When the reaction [C5H9O2]* + Hf(NMe2)4 → NMe2* + [C5H9O2]Hf(NMe2)3 (Hf(NMe2)4 = tetrakis(dimethylamido)hafnium) at a full inhibitor layer of pivalic acid (bound by tBuCOOH + OH* → C5H9O2* + H2O; 2.8 per nm²) on a-SiO2 with a surface OH coverage of 4.1 per nm² (1.45 nm² cell) is calculated with r2SCAN+rVV10 (remark: not checked against measurements; an unconfirmed saddle; one patch of a glass that a learned potential made; the slab has a lower form), the ΔE‡ relative to the separated reactants is 0.79 eV and the activation barrier relative to the adsorbed state is 1.52 eV.